First-principles data

According to LDA, a Mg atom occupying a Sc lattice site in Sc2Mn3Al (R-3m) (1-in-8 replacement) (remark: doubtful: it includes the strain energy of another functional's geometry) has a substitution energy of 0.95 eV.